Computed values

Compound, Space group, System, Functional, Remark, Result
Ca₃Ni₇B₂, "R3̄m, #166", mobile holes (h⁺), r²SCAN+SOC, "The undoped crystal's own electrons and holes change the coefficient by 10 μV/K or more up to 10²¹ per cm³ at 300 K, up to 10²¹ at 600 K and up to 10²¹ at 900 K, and the second set's often at heavier doping and lower temperature too. Those values, of which some even have their sign reversed, hang on the overlap, and on giving electrons and holes the same relaxation time. r2SCAN can close a real gap. HSE06 gives these bands no gap", Seebeck coefficient at 900 K (doping 1e+18 per cm³) -20 μV/K; Seebeck coefficient at 900 K (doping 1e+19 per cm³) -20 μV/K; Seebeck coefficient at 900 K (doping 1e+20 per cm³) -19 μV/K; Seebeck coefficient at 900 K (doping 1e+21 per cm³) -7 μV/K
orthorhombic barium metasilicate, -, -, r²SCAN, signs depend on the cell's orientation, electrons' part of the Pockels coefficient (r63) -0.10 pm/V; electrons' part of the Pockels coefficient (r41) -0.10 pm/V; electrons' part of the Pockels coefficient (r52) -0.10 pm/V
alpha-rubidium telluride, -, at 300 K, r²SCAN+rVV10, -, cubic forces at classical thermal displacements percent of harmonic 28; four phonon percent of heat carrying phonons scattering 17; tunnelling percent of conductivity 28
arsenopyrite-type RhP2, P21/c, -, r²SCAN, -, band gap's slope at 300 K (by vibrations at a fixed lattice) -0.32 meV/K; band gap's zero point shift (by vibrations at a fixed lattice) -77 meV; band gap's shift at 300 K (by vibrations at a fixed lattice) -135 meV
YAlSe3, Pm, -, r²SCAN and r²SCAN+rVV10, -, refractive indices for light polarised (at θ = 83° from z and φ = 180° from x) 2.207; refractive indices for light polarised (at θ = 7° from z and φ = 0° from x) 2.358; refractive indices for light polarised (along b) 2.468
Al4TiO8, C2/m, -, r²SCAN, -, isochoric specific heat at 298 K 0.748 J/(g K)
InAsSe, "Pnma, #62", -, r²SCAN and r²SCAN+rVV10, -, highest polar longitudinal frequency 245 cm-1
Ca₃Ni₂Ga₂, "Pbcm, #57", -, r²SCAN, -, volume 20.9 Å³/atom
Ca2TiO4, Pnma, at 600 K, r²SCAN, -, lattice thermal conductivity within one 100 nm grain (a) 1.9 W/(m K); lattice thermal conductivity within one 100 nm grain (b) 3.2 W/(m K); lattice thermal conductivity within one 100 nm grain (c) 3.1 W/(m K)
3R-molybdenum sulfide selenide, "R3m, #160", -, r²SCAN, signs depend on the cell's orientation, second-harmonic coefficient (d33) 33.5 pm/V; second-harmonic coefficient (d22) -1.33 pm/V; second-harmonic coefficient (d31) -1.05 pm/V
Li₂CdZrF₈, "I4̄, #82", -, r²SCAN, -, vibrational free energy (50 K) 55 meV/atom; vibrational free energy (100 K) 53 meV/atom; vibrational free energy (200 K) 43 meV/atom; vibrational free energy (298 K) 24 meV/atom; vibrational free energy (600 K) -71 meV/atom; vibrational free energy (1000 K) -255 meV/atom
SrCaMgSbP, Cmc21, -, r²SCAN+rVV10, without LO-TO splitting, highest zone-center phonon 312 cm-1